DFT results

HSE06 gives AgSbTeO$_{6}$ [No. 163] a calculated lowest direct bandgap of 1.90 eV.
r2SCAN+rVV10 predicts that the (01-11) surface of Ti3NbSn2C2 [P3m1] has a surface energy of 2.0 J/m².
G0W0@r2SCAN predicts that the magnesium molybdenum oxide Mg$_{3}$MoO$_{6}$ [No. 146] has a calculated G0W0 band gap of 4.40 eV.
HSE06 gives the iron titanium oxide Fe$_{4}$Ti$_{2}$O$_{9}$ [No. 9] a calculated band gap E$_{g}$ of 1.1 eV.
the RPA on formation and cohesion (on r2SCAN's orbitals) predicts that the scandium titanium germanide ScTiGe$_{4}$ [No. 38] (remark: from hcp Ti) has a RPA energy of formation ΔE$_{f}$ of -0.46 eV atom⁻¹.
r2SCAN+rVV10, against HSE06's band edges gives P at the S position in SiTeS [No. 14] an ionisation energy of the defect's deepest level with respect to the closer band edge of 1.25 eV and a dopant acceptor level above the VBM of 1.42 eV.
r2SCAN+rVV10 gives the niobium sulfide Nb$_{25}$S$_{48}$ [No. 8] (remark: the magnetic order is undecided) a magnetic moment of 0.0 μ_B/atom.
a search for surface states (r2SCAN) predicts that Zn$_{2}$SiO$_{4}$ phase III (face: (1 0 0), atoms: as cut) has a calculated combined extension of occupied and unoccupied surface states into the gap of 1.08 eV, a calculated energy by which filled surface states extend into the bandgap of 0.52 eV and a calculated extension of empty surface states into the gap from the conduction band edge of 0.56 eV.
r2SCAN+rVV10 predicts that Na$_{2}$HgSiTe$_{4}$ [No. 5] (treated as non-magnetic) has an average volume per atom of 32 Å3/atom.
r2SCAN predicts that the samarium ruthenium germanide SmRuGe [No. 129] has an enthalpy of formation of -0.8 eV atom⁻¹.
HSE06 gives Ca2Sb2O7 [Imma] a high-frequency dielectric constant of 3.48, a min. optical phonon freq. (Γ point) of 77 cm⁻¹ and a maximum phonon frequency ω$_{max}$ at Γ (with NAC) of 857 cm⁻¹.
r2SCAN gives the barium calcium titanium oxide BaCaTi$_{2}$O$_{6}$ [No. 38] a calculated band gap E$_{g}$ of 2.6 eV.
r2SCAN+rVV10 predicts that MgHg3S4 [P-43m] has an average volume per atom of 25 Å3/atom.
r2SCAN predicts that the (111) surface of Cd2TiO4 [Pbam] has a surface energy of 0.9 J/m².
B3LYP predicts that the potassium gold sulfide KAu$_{31}$S$_{16}$ [No. 166] has a magnetic moment of 0.0 μ_B/atom.
HSE06 predicts that Sr5PdNb36O96 [Pm] has a calculated band gap E$_{g}$ of 2.6 eV.
PBEsol predicts that a dilute F solute in ZnHf4N3 [P63/mmc] has a ΔH$_{sol}$(F on N site) of -2.37 eV, an enthalpy of solution of F substituting for N at the solubility limit of 2.25 eV and a misfit volume of substitutional fluorine on the nitrogen sublattice of 4.4 Å^3.
r2SCAN gives a neutral O vacancy in calcium nickel oxide CaNi$_{4}$O$_{8}$ [No. 166] (oxygen chemical potential at its upper limit) an E$_{form}$ of 1.5 eV.
r2SCAN predicts that the (111) surface of Ta2Ni3 [P4/nmm] (no spin) has a work function Φ of 4.5 eV.
r2SCAN+rVV10 predicts that the silver mercury indium telluride Ag$_{3}$Hg$_{2}$In$_{3}$Te$_{8}$ [No. 81] has an average volume per atom of 34 Å3/atom.
r2SCAN predicts that the hafnium zirconium arsenide Hf$_{2}$ZrAs [No. 63] has an E$_{surf}$ for the lowest-energy termination of the most easily formed face of 1.57 J/m² and a WF of the most easily formed facet in its most stable termination of 3.49 eV.
band alignment (HSE06, as a correction to r2SCAN+rVV10) predicts that a (0 0 1) slab of SiAs$_{4}$Se$_{8}$ [No. 5] (against: water) has a band-edge margin for hydrogen production at pH 7 with the HSE06 hybrid functional of -0.09 eV, a VBM offset below the O₂/H₂O redox level at pH 7 (HSE06) of 0.51 eV and a HSE06 limiting driving force for water splitting at pH 7 on the most stable surface of -0.09 eV.
r2SCAN predicts that HfZrRh$_{2}$ intermetallic [No. 225] has a magnetic moment of 0.0 μ_B/atom.
r2SCAN gives HfCoSn intermetallic [No. 190] (treated as non-magnetic) a crystal density of 11.55 g/cc, a cohesive energy of 5.14 eV atom⁻¹ and a N(E$_{F}$) of 0.459 per eV per atom.